First-principles data

* monoclinic copper tin telluride (Cu2SnTe3) (space group Cm), substitutional Zn on the Cu site, sublattice concentration 1/10: HSE12s density of states within about 0.4 eV of the Fermi level 0.262 states/eV per atom
* Ni3Sn-type InNi3: HSE06 hybrid DFT density of states within about 0.4 eV of the Fermi level 0.376 states/eV per atom, largest spin moment on one atom 0.701 μB
* BaPt4Si4 (space group I4/m), La substituting for Ba, 1 in 4: HSE06 hybrid DFT density of states within about 0.4 eV of the Fermi level 0.243 states/eV per atom
* CaMg5AlIn (space group C2/c): rMS-RPBEl (remark: doubtful) density of states within about 0.4 eV of the Fermi level 0.341 states/eV per atom
* KNa2 (space group P63/mmc), neutral Na interstitial, 36-atom cell: mTASK density of states within about 0.4 eV of the Fermi level 0.474 states/eV per atom
* trigonal In2BNP2 (space group P3m1): DFT-LDA density of states within about 0.4 eV of the Fermi level 0.106 states/eV per atom
* tetragonal Ca8As5Se (space group I-4), neutral C interstitial, supercell size: 28 atoms: r2SCAN meta-GGA density of states within about 0.4 eV of the Fermi level 0.180 states/eV per atom
* AgP2F12, free-standing 2D crystal: GGA-PBEsol (remark: doubtful: the average over energy may be far from the value at the Fermi level itself, and can even change the other way) density of states within about 0.4 eV of the Fermi level 0.188 states/eV per atom
* Y6GaAs2Se3 (space group C2/m), neutral C interstitial, 36-atom cell: r2SCAN+SOC density of states within about 0.4 eV of the Fermi level 0.252 states/eV per atom
* C15 V2Ta, substitutional Zr on the vanadium site, sublattice concentration 1/16: r2SCAN meta-GGA density of states within about 0.4 eV of the Fermi level 1.148 states/eV per atom
* tetragonal Zr-Ag-Zn compound Zr4AgZn (space group P4/mmm), neutral Zn-on-Zr antisite defect (13-fold site), supercell size: 24 atoms: r2SCAN meta-GGA density of states within about 0.4 eV of the Fermi level 0.686 states/eV per atom
* rhombohedral magnesium ruthenium oxide (Mg3RuO6) (space group R-3), substitutional Fe on the Ru site (site 2 of 2), sublattice concentration 1/4: r2SCAN+rVV10 density of states within about 0.4 eV of the Fermi level 0.283 states/eV per atom, spin polarisation near the Fermi level 79.55 %, net spin moment of the cell 8.001 μB, largest spin moment on one atom 2.600 μB
* rock-salt HfN (space group Fm-3m), substitutional Cd on the Hf site, dopant: Cd, 6.25%: HSE06 hybrid DFT density of states within about 0.4 eV of the Fermi level 0.242 states/eV per atom
* Co7Ni2 (space group P-31m), neutral Ni-on-Co antisite (next to 6 Co and 6 Ni), 27-atom cell: r2SCAN meta-GGA density of states within about 0.4 eV of the Fermi level 0.940 states/eV per atom, spin polarisation near the Fermi level -68.06 %, net spin moment of the cell 41.33 μB, largest spin moment on one atom 2.016 μB
* tetragonal zirconium nickel germanide (ZrNiGe2) (space group P4/nmm), substitutional Ti on the Zr site, sublattice concentration 1/8: r2SCAN meta-GGA density of states within about 0.4 eV of the Fermi level 0.633 states/eV per atom
* tetragonal W2K4OCl10 (space group I4/mmm), neutral missing Cl atom (3-fold site), supercell size: 34 atoms: HSE06 hybrid DFT density of states within about 0.4 eV of the Fermi level 0.324 states/eV per atom